Within DFT (PBEsol), CoNiZnO<sub>4</sub> in Imma is found to have a cell parameter a of 5.662 Å, a b of 5.692 Å, a unit-cell parameter c of 8.262 Å, a ρ<sub>calc</sub> of 6.162 g/cm³, an average nearest-neighbor distance ⟨d<sub>NN</sub>⟩ of 1.899 Å and a shortest Ni nearest-neighbour distance of 1.914 Å. Within PET-OMat-S (machine-learned potential), Al6N2P3As in P3m1 (+1% biaxial strain in the (0001) plane) is found to have an average volume per atom of 17.8 Å^3/atom. Within HSE06 hybrid DFT, cubic perovskite YRh<sub>3</sub>B is found to have an electronic density of states near the Fermi level (within about 0.2 eV) of 0.525 states/eV per atom. Within r2SCAN+rVV10, ZrTa<sub>2</sub>VS<sub>8</sub> in P2/m is found to have an electronic density of states near the Fermi level (within about 0.4 eV) of 0.361 states/eV per atom, a spin polarization P close to the Fermi level of 40.66 % and a maximum local spin moment of 1.687 μ_B. Within PET-OMat-S (machine-learned potential), KRbCd<sub>2</sub>Ru<sub>2</sub>Cl<sub>12</sub> in C2 is found to have a ΔH<sub>f</sub> of -1.22 eV per atom. Hf4B2GeZn in P-6m2 was studied in r2SCAN meta-GGA, where its average volume per atom equals 17.1 Å^3/atom. Within EAM (force field), Fe<sub>4</sub>Pd<sub>4</sub>Ni<sub>5</sub> in I4/m is found to have a K<sub>0</sub> of 150 GPa. titanite-type CaGe<sub>2</sub>O<sub>5</sub> in C2/c (at p = 8 GPa) was studied in GLLB-SC, where its electron effective mass equals 0.40 m_e. Within r2SCAN meta-GGA, CrO in P42/mmc (-0.8% biaxial strain in the (001) plane) is found to have a calculated E<sub>g</sub> of 1.49 eV. Within HSE06 hybrid DFT, YSiGe in P63/mmc is found to have an average volume per atom of 20.4 Å^3/atom. MnIrCoSn in F-43m (+2% uniaxial strain parallel to [110]) was studied in WC, where its magnetic moment equals 1.25 μB per atom. Within r2SCAN meta-GGA, Ba3GeSe4 in P4/mmm (on the lattice of Ba3GeS4) is found to have an optical absorption threshold at 10 per micron of 1.595 eV, a spectral reflectance at 589 nm of 34.97 %, a n at 589 nm of 3.401, a 589 nm extinction coefficient of 1.244, a n at 193 nm of 2.101 and a 193 nm extinction coefficient of 1.387. Within HSE06 hybrid DFT, Nb<sub>2</sub>MoO<sub>8</sub> in C2/m (in the unit cell of V<sub>2</sub>MoO<sub>8</sub>) is found to have a calculated lowest direct band-gap energy E<sub>dir</sub> of 1.810 eV. Within AM05, In<sub>2</sub>CoSn in F-43m is found to have an electronic density of states near the Fermi level (within about 0.2 eV) of 1.065 states/eV per atom and an avg. Fermi velocity v<sub>F</sub> of 3.702 10⁵ m/s. Within r2SCAN meta-GGA, Y2Pd3ZnSi4 in P-4m2 is found to have a ΔH<sub>f</sub> of -0.84 eV per atom. Sn3ZrS4Se4 in P2/m was studied in rev-vdW-DF2, where its ΔH<sub>f</sub> equals -0.66 eV per atom. ordered Hf<sub>2.5</sub>Ti<sub>1.5</sub>Cr<sub>3</sub> in Pm was studied in PET-OMat-S (machine-learned potential), where its K<sub>0</sub> equals 118 GPa. Hg<sub>3</sub>GeS<sub>2</sub>Se<sub>2</sub> in Cmmm (in the unit cell of Pb<sub>3</sub>GeS<sub>2</sub>Se<sub>2</sub>) was studied in DFT-LDA, where its electronic density of states near the Fermi level (within about 0.2 eV) equals 0.417 states/eV per atom. Ca<sub>6</sub>In<sub>2</sub>O in Fm-3m (+1% (110) biaxial strain) was studied in DFT (PBEsol), where its electronic density of states near the Fermi level (within about 0.2 eV) equals 1.063 states/eV per atom, its strain energy equals 1.094 meV per atom and its mean in-plane stress (negative in compression) equals 0.768 GPa. Within HSE06 hybrid DFT, LaSmRh<sub>4</sub>Si<sub>4</sub> in Cmmm is found to have a calculated E<sub>g</sub> of 0.00 eV. Within r2SCAN meta-GGA, VTaS<sub>4</sub> in P-1 is found to have a ΔH<sub>f</sub> of -1.02 eV per atom. Within rev-vdW-DF2, TaSn<sub>2</sub>Pt<sub>2</sub>S<sub>10</sub> in C2/m is found to have an average volume per atom of 20.7 Å^3/atom. A 2D form of AgSb<sub>2</sub>BiSe<sub>6</sub> was studied in HSE06@PBE (remark: doubtful), where its electron affinity equals 4.62 eV. RbHSe in P2<sub>1</sub>/m was studied in PBE0, where its calculated E<sub>g</sub> equals 4.30 eV. Cu<sub>2</sub>Co<sub>2</sub>In<sub>3</sub>Sn in Pmm2 (in the unit cell of Cu<sub>2</sub>Au<sub>2</sub>In<sub>3</sub>Sn) was studied in DFT (PBEsol), where its magnetic moment equals 0.33 μB per atom. BeO in Fm-3m was studied in r2SCAN meta-GGA, where its directionally averaged hole effective mass (harmonic mean) equals 0.973 m_e, its G<sub>Hill</sub> equals 155.8 GPa, its aggregate Young's modulus Y (VRH) equals 390.0 GPa, its elastic stiffness constant C<sub>11</sub> equals 325.5 GPa and its elastic stiffness constant C<sub>12</sub> equals 229.9 GPa. Experiment gives BeO (P63mc) a shear modulus of 162 GPa. Experiment gives BeO (phase not stated) a Young's modulus of 345 GPa (substrate ceramic with traces of glass). AgHBr<sub>2</sub> in I4/mcm was studied in DFT (PBEsol) (remark: without LO-TO splitting), where its highest phonon wavenumber at q = 0 (without LO–TO splitting) equals 913 cm-1. Within DFT (PBEsol), ScSbTe in P4/nmm is found to have a ΔH<sub>f</sub> of -0.92 eV per atom. Within SCAN, Ge<sub>5</sub>Si<sub>4</sub>C in Imm2 is found to have an electronic density of states near the Fermi level (within about 0.2 eV) of 0.066 states/eV per atom. Within DFT (PBEsol), Li<sub>2</sub>CuBiS<sub>4</sub> in Pc is found to have an average volume per atom of 21.6 Å^3/atom. Within r2SCAN meta-GGA, BaAl<sub>2</sub>TiO<sub>6</sub> in P4/mmm is found to have an average volume per atom of 10.3 Å^3/atom. Cd2Sn4Se5Te in P3m1 (on the lattice of Pb2Sn4Se5Te) was studied in DFT (PBEsol), where its electronic density of states near the Fermi level (within about 0.4 eV) equals 0.117 states/eV per atom.